Formula; Space group; Functional; Remark; Energy of mixing from BiSbO3 and InSbO3 in the Pna21 structure [meV/atom]
BiInSb2O6; Pc; SevenNet-l3i5 (machine-learned potential); doubtful: the cell and its end members may not have kept one structure; 15.44